Calculated properties

Crystal, Space group, Theory, Result
RhRuV, P63/mmc, r2SCAN, electric field gradient Vzz at V 3.61 ×10²¹ V/m²; EFG asymmetry parameter η at the V site 0.00; V quadrupolar coupling magnitude 4.54 MHz; position of the highest-frequency peak in the vanadium NQR spectrum 0.973 MHz; electric field gradient Vzz at Ru 1.03 ×10²¹ V/m²; EFG asymmetry parameter η at the Ru site 0.00
INa3Ni3O8, R-3m, r²SCAN+U, electric field gradient Vzz at Na -1.28 ×10²¹ V/m²; EFG asymmetry parameter η at the Na site 0.31; Na quadrupolar coupling magnitude 3.22 MHz; position of the highest-frequency peak in the sodium NQR spectrum 1.64 MHz; electric field gradient Vzz at Ni -11.5 ×10²¹ V/m²; EFG asymmetry parameter η at the Ni site 0.02
AgF12Hg6, R-3, r2SCAN, electric field gradient Vzz at Ag 8.50 ×10²¹ V/m²; EFG asymmetry parameter η at the Ag site 0.00
BaFS2Y, P4/mmm, r²SCAN+rVV10, electric field gradient Vzz at S -1.87 ×10²¹ V/m²; EFG asymmetry parameter η at the S site 0.48; S quadrupolar coupling magnitude 3.14 MHz; position of the highest-frequency peak in the sulfur NQR spectrum 1.63 MHz; electric field gradient Vzz at F 2.17 ×10²¹ V/m²; EFG asymmetry parameter η at the F site 0.00